Within DFT (LDA), a nanosheet of In3Al2GaS3Se3 (remark: doubtful: the cell and its end members may not have kept one structure) is found to have a ΔE_mix vs. isostructural 2D InGaSSe and 2D InAlSSe of -1.969 meV/atom.